Calculated properties

Compound & Symmetry & Theory & B$_{0}$ [GPa] \\
\hline
In5AlAs2Sb4 & P3m1 & PBEsol & 47 \\